Computed values

Task: estimate the DFT-r2SCAN result for interstitial H in amorphous InGaZnO4 (cooled at 270 K/ps) (mean over sites) (remark: a learned potential made the glass; not checked against measurements; some of its traps are shallow in r2SCAN, and may ionise in a larger cell).
Answer: energy of a hydroxyl with two nearby trapped electrons relative to the hydride in charge state -1 -0.40 eV